Computed values

According to r2SCAN (VASP), O2 on the (110) face of vanadium with 3/8 of a monolayer of O adatoms at sites away from the pair has an O2 dissociation barrier height of 0.00 eV, an adsorption energy of dissociatively adsorbed O2 of -9.44 eV and a surface work function (WF) before interaction with the incident O2 of 4.84 eV. At the HSE06 (our DFT code) level, O2 on a Rh monolayer on Ru(0001) with 3/4 ML of preadsorbed O shows an O2 dissociation barrier height of 2.88 eV, an adsorption energy of dissociatively adsorbed O2 of -1.19 eV and a surface work function (WF) before interaction with the incident O2 of 6.78 eV. At the BEEF-vdW (Quantum ESPRESSO, k points: 12) level, O2 on Rh(111) precovered with 1/2 ML O under -2% strain shows an O2 dissociation barrier height of 0.47 eV, an adsorption energy of dissociatively adsorbed O2 of -0.76 eV and a surface work function (WF) before interaction with the incident O2 of 6.60 eV.